According to r2SCAN, a molybdenum atom occupying a palladium lattice site in BPd2 (Pnnm, no. 58) (1 of 16 replaced) has a density of states within about 0.4 eV of the Fermi level of 0.337 states/eV per atom.